Calculated properties

PET-OMat-S (machine-learned potential) run on SrZrGa2Pb2 (space group Amm2, orthorhombic) finished: volume = 27 A^3/atom